Simulation summary

Task: estimate the PBE result for a (100)-oriented HfNb3N4 surface (space group Imm2) (7.5 Å thick film).
Answer: calculated band-gap energy 0.00 eV

Experimentally, bulk CuInSe2 (chalcopyrite, I-42d) has a band gap of 1.0 eV (298 K).
Task: estimate the PBEsol result for a (110)-oriented chalcopyrite CuInSe2 surface (space group I-42d) (6.1 Å thick film).
Answer: calculated band-gap energy 0.62 eV

Task: estimate the LDA result for gallium at the zinc position (GaZn) in Cd3ZnS4 (space group P3m1) (biaxially strained by -2.4% in the ordered crystal's own (0001) plane, 1 out of 4).
Answer: substitution energy 1.21 eV

Task: estimate the mBJ result for N substituting for O in B6O (space group R-3m) (25% N).
Answer: total magnetization of the cell 1 μ_B and max. atomic spin moment m_s 0.447 μ_B

Task: estimate the LDA result for a (11-20)-oriented KTiSe2 surface (space group R3m) (3.7 Å thick film).
Answer: total magnetic moment per atom 0.25 μB per atom

Task: estimate the LDA result for silicon at the gallium position (SiGa) (site 3 of 4) in Ga4TeSe2S (space group P3m1) (1 of 16 replaced).
Answer: calculated maximum gap around the Fermi energy 0.307 eV and calculated electronic gap between occupied and empty levels 0.000 eV

Task: estimate the r2SCAN+D3(BJ) result for a (10-10)-oriented hexagonal H4NF surface (3.8 Å thick film).
Answer: ionisation energy 7.00 eV

Q: What does PBE+D3(BJ) give for a sheet of WMoTe4 (space group Cm) (1 layer)?
A: The mean nearest-neighbor separation is 2.721 angstrom, the out-of-plane distance between the outermost atoms is 3.640 angstrom, the a-axis length is 3.508 angstrom and the lattice parameter b is 6.076 angstrom.